Q: What does r²SCAN shifted to the HSE06 gap give for holmium tungsten boride (HoWB4) [Pbam]?
A: The refractive index in the long-wavelength limit is 5.36, the electronic contribution to the dielectric constant is 28.7, the RI at 589 nm is 3.81, the optical anisotropy Δn in the long-wavelength limit is 0.443, the refractive-index anisotropy at 589 nm is 0.565 and the lowest photon energy with direct absorption coefficient α_dir ≥ 1 μm⁻¹ is 0.59 eV.

Q: What does r²SCAN+U give for triclinic BiNiO3?
A: The number of electrons in occupied 2p states per O atom is 5.0 and the O 2p-band center vs. VBM (occupied states) is -3.14 eV.

Task: estimate the r2SCAN result for BaCaZn2 [P4/mmm].
Answer: Fermi-level density of states 0.75 per eV per atom

Q: What does r²SCAN shifted to the HSE06 gap give for Sr2BeZrS5 [Cmc21]?
A: The computed onset–gap separation (E_onset − E_gap) is 0.45 eV, the lowest photon energy with direct absorption coefficient α_dir ≥ 10 μm⁻¹ is 3.24 eV, the α_direct at λ = 589 nm is 0.40 per μm and the limiting efficiency of a 0.5-micrometre-thick solar cell based on the direct absorption spectrum is 13.1 %.

Q: What does r2SCAN give for the Hf-Ir-Sn compound Hf2Ir3Sn2 [R3m]?
A: The log-log slope of magnetic moment versus volume is -0.01 and the inverse volume compressibility is 188 GPa.

Q: What does r2SCAN give for the Ba-Zn-In-Sn compound BaZnIn2Sn [Imm2]?
A: The computed band gap in the presence of spin-orbit coupling is 0.00 eV.

Q: What does r²SCAN+U give for Mn3O2F4 [Pmn21]?
A: The magnetic moment at the O site is -0.08 Bohr magnetons.

Task: estimate the r2SCAN result for Th2Ru2Tl [Cmmm].
Answer: volume-specific absorption cross-section σ_abs/V of a small sphere in H₂O (400–700 nm) 11 μm²/μm³ and volume-specific absorption cross-section σ_abs/V of a small sphere in H₂O (700–1350 nm) 5.0 μm²/μm³